{"formula": "La2AgAu3Sn4", "sg": "P-4m2", "xc": "r2SCAN", "imaginary part of the interband dielectric function at 3 eV": 13, "imaginary part of the interband dielectric function at 5 eV": 6.9}
{"formula": "Sc4GeTe2S", "sg": "P2/m", "xc": "r2SCAN", "imaginary part of the interband dielectric function at 3 eV": 8.2, "imaginary part of the interband dielectric function at 5 eV": 7.2}
{"formula": "orthorhombic La₃Zn₂Ga₉", "sg": "Immm", "xc": "r2SCAN", "imaginary part of the interband dielectric function at 3 eV": 18, "imaginary part of the interband dielectric function at 5 eV": 6.9}
{"formula": "trigonal BaAcPd₂P₂", "sg": "P3̄m1", "xc": "r2SCAN", "imaginary part of the interband dielectric function at 3 eV": 7.3, "imaginary part of the interband dielectric function at 5 eV": 7.7}